Computed values

| crystal | space group | case | theory | remark | top optical phonon [cm-1] |
|---|---|---|---|---|---|
| Ba2HgO2Br2 | C2/m | uniaxial strain ∥ [001]: -1.2% | r2SCAN | without LO-TO splitting | 579 |
| Ti2InS | R3m | - | PBEsol | without LO-TO splitting | 427 |